Calculated properties

## Mn13Ge2 (manganese germanide) (space group P-1, No. 2), (001) face
r2SCAN results
surface energy σ: 1.5 J m-2

## Mn5CuSb3 (space group P4/nmm)
r2SCAN results
remark: the magnetic order is undecided
maximum local moment m_max: 4.18 μ_B
saturation magnetisation μ_0M_s: 0.00 T
abs(P(EF)): 0.00 %
min(E_non-FM) − EFM: -58 meV per magnetic atom